Computed values

With r²SCAN+rVV10, we obtain for amorphous C at 2.869 g/cm³ (remark: a learned potential made the glass) an elastic modulus of 569 GPa, a ⟨CN⟩ of 3.54, an average bond length d_avg of 1.516 Å, a formation energy of 0.648 eV per atom and a pressure P of -0.050 GPa.
With r²SCAN+rVV10, we obtain for amorphous H0.42C0.23N0.18Si0.17 (ρ = 2.080 g/cm³) (remark: a learned potential made the glass) an elastic modulus of 113 GPa, a ⟨CN⟩ of 3.58, an average bond length d_avg of 1.730 Å, a formation energy of -0.346 eV per atom and a pressure P of 1.1 GPa.